Simulation summary

β-phase ZrF₄(100), ligand transfer F* + SiBr4 → Br* + SiFBr3, which hands Br to a top Zr atom (originally bonded to 6 F), simulation cell with a 1.54 nm² cross-section parallel to the surface; r²SCAN+rVV10; Br-Zr distance at the transition state (a bond that the reaction forms): 2.79 Å; Si-F distance at the transition state (a bond that the reaction forms): 1.83 Å; Si-Br distance at the transition state (a bond that the reaction breaks): 2.56 Å; F-Zr distance at the transition state (a bond that the reaction breaks): 2.12 Å; lower bound on the transition state's imaginary frequency: 32 cm-1